Computed values

## O8Sn3W in Immm
PBE results
remark: doubtful: the cell and its end members may not have kept one structure
mixing energy relative to SnO2 and WO2 in the P42/mnm structure: 40.00 meV/atom